Compound & Theory & Remark & Result \\
\hline
cubic ScAs(100) deposited on tetragonal TiAlN₂(110) [rock salt (100)], lattice match 3 & r²SCAN+rVV10 & - & work of separation 0.978 J/m2; shortest interatomic distance across the interface 2.66 Å; work function difference (ScAs minus TiAlN₂) 1.85 eV \\
trigonal SrZn₂As₂(0001) with an α-MoB(001) overlayer & r²SCAN+rVV10 with HSE06 band edges & this method failed a lab check: a barrier's change between two metals on one substrate & n-type Schottky barrier 0.186 eV; p-type Schottky barrier 0.902 eV \\
Fm-3m Ag(100) on Fm-3m RbH(100) & r²SCAN+rVV10 & - & shortest interatomic distance across the interface 2.01 Å; interfacial dipole energy 3.66 eV \\
SnSe(010) (Cmcm)/TiO₂(100) (P4₂/mnm) heterostructure & r²SCAN+rVV10 with HSE06 band edges & - & ΔE_v (SnSe relative to TiO₂) 2.95 eV; ΔE_c (SnSe relative to TiO₂) 0.0609 eV \\
vertical BN/BiI₃ heterostructure of monolayers & r²SCAN+rVV10 & - & E_bind 11.8 meV/Å^2; d_int 3.60 Å; interface dipole potential step -0.103 eV \\
Pt(001) on LiF(001) & r²SCAN+rVV10 & - & metal–substrate distance 2.85 Å \\
hexagonal PrBr₃(101̄1) deposited on tetragonal BiOBr(001) & r²SCAN+rVV10 & - & work of separation 0.184 J/m2; shortest interatomic distance across the interface 3.54 Å; interfacial dipole energy 0.134 eV \\
P-43n Ag3PO4(110) on Pm-3m BaSnO3(110) & r²SCAN+rVV10 & - & work of separation 1.11 J/m2; shortest interatomic distance across the interface 2.18 Å; interfacial dipole energy -0.220 eV \\
cubic SiGe(110)/orthorhombic SiS₂(100) heterostructure, lattice match 2 & r²SCAN+rVV10 with HSE06 band edges & - & ΔE_v (SiGe relative to SiS₂) 2.49 eV; ΔE_c (SiGe relative to SiS₂) -0.375 eV \\
trirutile MgTa₂O₆(100) with a tetragonal Ti₅Si₄(001) overlayer & r²SCAN+rVV10 with HSE06 band edges & this method failed a lab check: a barrier's change between two metals on one substrate & n-type Schottky barrier 0.391 eV; p-type Schottky barrier 4.05 eV \\
cubic ScS(100) deposited on cubic GaSb(110) & r²SCAN+rVV10 & this method failed a lab check: work of separation & work of separation 0.739 J/m2 \\
fcc Pt(111) deposited on fcc Rh(111), lattice match 2 & r²SCAN+rVV10 & - & work of separation 4.08 J/m2; shortest interatomic distance across the interface 2.56 Å; work function difference (Pt minus Rh) 0.542 eV \\